| Formula | Space group | Case | Method | Remark | Result |
|---|---|---|---|---|---|
| gamma-InSe | R3m, no. 160 | (11-20) slab | r²SCAN+rVV10 | - | surface energy γ 0.76 J/m² |
| orthorhombic Bi2PdCs2 | Cmcm, no. 63 | - | r²SCAN+rVV10 | - | incompressibility 17 GPa |
| cubic IrMgNd4 | F-43m, no. 216 | - | r2SCAN meta-GGA | - | density 7.44 g cm⁻³; E_hull (compound itself excluded from the hull) -15 meV/atom; density of states at the Fermi energy 0.73 per eV per atom |
| V2AlN | P63/mmc | (10-10) surface | r2SCAN meta-GGA | on (10−10), with the saddle 0.02 eV below the gas | r2SCAN H2O(g) dissociative chemisorption barrier 0.00 eV |
| rhombohedral Ba2NF | R-3m, no. 166 | - | r²SCAN+rVV10 | - | density 5.67 g cm⁻³; E_hull (compound itself excluded from the hull) -12 meV/atom; cohesive energy 4.54 eV atom⁻¹ |
| Y3CoO6 | Cmc21 | - | HSE06 hybrid DFT | the magnetic order is undecided | net spin moment 0.40 μ_B/atom |
| monoclinic ZnCu2SiTe2Se2 | C2, no. 5 | - | r²SCAN+rVV10 | with most of the surface rearranged | percentage area of the main crystallographic form in the equilibrium habit 36 %; flatness of the crystal's equilibrium form 1.04; particle elongation (Gibbs–Wulff construction) 1.066 |
| orthorhombic Ti2HfN2 | Immm, no. 71 | (103) slab | r²SCAN+rVV10 | - | WF 3.32 eV |
| tetragonal InVRu2 | P4/mmm, no. 123 | - | r2SCAN meta-GGA | - | lowest energy change on exchanging the positions of two dissimilar atoms 0.81 eV |
| pyrochlore Ru2Nd2O7 | - | (110) slab | r2SCAN meta-GGA | - | non-dissociative CH4 adsorption energy with the r2SCAN functional -0.18 eV |
| orthorhombic Cu2GeTe3 | Imm2, no. 44 | (010) slab | r2SCAN meta-GGA | - | WF 4.66 eV |
| monoclinic CdNbOF5·4H2O | P21, no. 4 | - | r²SCAN+U+rVV10 | - | volume 10.2 A^3/atom |
| orthorhombic ZrCaO3 | Pnma, no. 62 | - | HSE06 with spin-orbit coupling where it matters, at 300 K | - | n-type DOS effective mass md* at the HSE06 level 0.87 m₀ |
| LiCeCu2P2 | P-3m1 | - | r2SCAN meta-GGA | - | density 5.89 g cm⁻³; E_hull (compound itself excluded from the hull) -30 meV/atom; cohesive energy 4.25 eV atom⁻¹; density of states at the Fermi energy 0.26 per eV per atom |
| triclinic SrMgCoP2O8 | P-1, no. 2 | - | r²SCAN+U | - | shear modulus G 41 GPa; Young's modulus 106 GPa |
| Ca3Mg4Sn4 | Immm | - | r²SCAN+rVV10 | - | particle elongation (Gibbs–Wulff construction) 1; flatness of the crystal's equilibrium form 1.132; percentage area of the main crystallographic form in the equilibrium habit 22 %; weighted surface energy of the Wulff shape 0.83 J/m²; ΔEf (5 nm particle) -0.400 eV atom⁻¹; sphericity of the Wulff shape 0.95 |
| monoclinic Pt5S4 | P21/c, no. 14 | - | r2SCAN meta-GGA | - | net spin moment 0.00 μ_B/atom |
| Ni3PdSi4 | P21/m | (012) surface, no spin | r2SCAN meta-GGA | - | surface energy γ 1.54 J/m² |
| monoclinic Ga5P3Te3 | Pc, no. 7 | - | HSE06 hybrid DFT | - | theoretical lowest direct bandgap 0.79 eV |
| monoclinic Ga2Ag2Se3S | C2, no. 5 | - | HSE06 hybrid DFT | - | heat of formation -0.59 eV atom⁻¹ |
| spinel MgGa2O4 | Fd-3m | (310) surface | r2SCAN meta-GGA | - | surface energy γ 1.60 J/m² |
| Zn2Si2SbAs3 | C2 | Cu on Zn's site | r²SCAN, against HSE06's band edges | - | deepest defect transition level, from the nearer of the VBM and CBM 0.04 eV; EA − EV for Cu 0.04 eV |
| orthorhombic PtNbSi | Pnma, no. 62 | (011) slab | r2SCAN meta-GGA | - | WF 3.88 eV |
| orthorhombic GeTeCl2 | Pnna, no. 52 | - | r²SCAN+rVV10 | - | heat of formation -0.70 eV atom⁻¹ |